Computed values

Formula, Symmetry, Method, Result
trigonal La3ZnAl2, "P-3m1, #164", r2SCAN meta-GGA, shear modulus G 27.5 GPa; tensile modulus 69.5 GPa; ν 0.26; D_calc 5.40 g/cc; incompressibility K 48.8 GPa; universal anisotropy 1.3
monoclinic LiTlCd2Br6, "C2/c, #15", r2SCAN+rVV10, distance to the convex hull 100 meV per atom; cohesive energy per atom 2.63 eV per atom; D_calc 4.64 g/cc; E_form (SOC) -1.058 eV per atom
orthorhombic Sc3AgAl, "Cmcm, #63", r2SCAN meta-GGA, density of states at the Fermi energy 0.69 per eV per atom
tetragonal Y2Ir3AuGe4, "P-4m2, #115", r2SCAN meta-GGA, Re(ε) at 633 nm -4.6; imaginary part of the dielectric function at 633 nm 10